Computed values

Ca2(O2)Br2 (space group C2/m) | r²SCAN | r2SCAN-calculated gap in the absence of spin-orbit effects: 3.36 eV
ZnSbO2Br (space group P21/m) | r²SCAN | r2SCAN-calculated gap in the absence of spin-orbit effects: 2.91 eV